{"compound": "orthorhombic Cu1 Ir1 N4", "space_group": "No. 65", "method": "r2SCAN+rVV10", "electronic density of states near the Fermi level (within about 0.2 eV) [states/eV per atom]": 0.626}
{"compound": "tetragonal Co2 Ge2 W1", "space_group": "No. 139", "method": "hybrid DFT (HSE06)", "electronic density of states near the Fermi level (within about 0.2 eV) [states/eV per atom]": 0.405, "polycrystalline shear modulus in the Voigt-Reuss-Hill approximation [GPa]": 63.38, "VRH Young's modulus [GPa]": 173.7, "stiffness matrix element C11 [GPa]": 290.4, "stiffness matrix element C12 [GPa]": 198.5, "stiffness matrix element C13 [GPa]": 171.0}
{"compound": "tetragonal Ag1 K5 O2 Se1", "space_group": "No. 123", "system": "using the K5AgO2Po cell parameters", "method": "DFT-PBEsol", "polycrystalline shear modulus in the Voigt-Reuss-Hill approximation [GPa]": 10.50, "VRH Young's modulus [GPa]": 26.42, "stiffness matrix element C11 [GPa]": 34.36, "stiffness matrix element C12 [GPa]": 5.07, "stiffness matrix element C13 [GPa]": 10.61}
{"compound": "tetragonal Cu2 Se4 Sn1 Sr1", "space_group": "No. 121", "method": "TPSSh", "computed energy gap [eV]": 0.42}
{"compound": "monoclinic La4 N2 O3", "space_group": "No. 12", "system": "+1.6% (001) biaxial strain", "method": "hybrid DFT (HSE06)", "computed Eg^dir [eV]": 2.887, "E_strain [meV per atom]": 4.148, "mean in-plane stress σ∥ (positive = tensile) [GPa]": 2.225}
{"compound": "Hf3Rh2PdAl3", "space_group": "P-62m", "system": "-1% biaxial strain in the (0001) plane", "method": "DFT-PBEsol", "remark": "doubtful", "E_strain [meV per atom]": 1.174}
{"compound": "triclinic C10H14MgN4O8", "space_group": "No. 2", "system": "P = 1 GPa", "method": "DFT (LDA)", "computed Eg^dir [eV]": 2.962}
{"compound": "monoclinic Lu1 Mg2 O2 P2 Y1", "space_group": "No. 10", "method": "DFT-PBEsol", "threshold energy for strong absorption (10 per micrometer) [eV]": 3.254, "spectral reflectance at 589 nm [%]": 26.04, "refractive index at 589 nm": 3.084, "imaginary part of the refractive index at 589 nm": 0.007, "refractive index at 193 nm": 1.359, "imaginary part of the refractive index at 193 nm": 1.980}
{"compound": "hexagonal Au1 Ba4 Pt2 Zn1", "space_group": "No. 187", "system": "+1.6% (11-20) biaxial strain", "method": "PET-OMat-S (machine-learned potential)", "mean atomic volume [Å^3/atom]": 41.2}
{"compound": "tetragonal Co2 Ga1 Hf2 Pt2 Zn1", "space_group": "No. 115", "system": "uniaxial strain ∥ [110]: +2.25%", "method": "MACE-MPA-0 (machine-learned potential)", "mean atomic volume [Å^3/atom]": 15.0}
{"compound": "monoclinic Cu1 Li1 P1 Rb1", "space_group": "No. 11", "method": "DFT (r2SCAN)", "mean atomic volume [Å^3/atom]": 24.0}
{"compound": "monoclinic Au7 Cu2 In2", "space_group": "No. 12", "method": "DFT-PBEsol", "electronic density of states near the Fermi level (within about 0.4 eV) [states/eV per atom]": 0.276}
{"compound": "hexagonal Na1 Pd1 Sb1", "space_group": "No. 194", "method": "DFT (r2SCAN)", "E_form [eV/atom]": -0.44}
{"compound": "rhombohedral Cu2 Rh3", "space_group": "No. 166", "method": "MACE-MPA-0 (machine-learned potential)", "remark": "without LO-TO splitting", "highest optical phonon frequency at Γ [cm^-1]": 228}
{"compound": "trigonal Co1 Pd2 Si4 Ti2", "space_group": "No. 164", "system": "+1.6% uniaxial deformation along [11-20], cell otherwise fixed", "method": "hybrid DFT (HSE06)", "computed energy gap [eV]": 0.00}
{"compound": "orthorhombic Ag1 Sc1 Zn6", "space_group": "No. 38", "method": "DFT (r2SCAN)", "electronic density of states near the Fermi level (within about 0.4 eV) [states/eV per atom]": 0.381, "configurational energy (P4/mmm ordering taken as zero) [meV per atom]": 33.66}